Computed values

Formula; Symmetry; Functional; Remark; Excess enthalpy over a mechanical mixture of Immm Ra2PdO3 and Immm Ba2PdO3 [meV per atom]
BaRaPdO3; C2/c; DFT-LDA; doubtful: it includes the strain energy of another functional's geometry; 6.003